Compound; Space group; Case; Functional; Near-Fermi-level density of states (DOS, window half-width ≈ 0.4 eV) [states/eV per atom]
V2CuAl; P4/mmm; neutral Cu-on-V antisite, 32-atom cell; GGA-PBEsol; 0.779
Ti5MoCo4; P4/mmm; Zr substituting for Ti (site 2 of 3), 1 in 20; r2SCAN meta-GGA; 1.014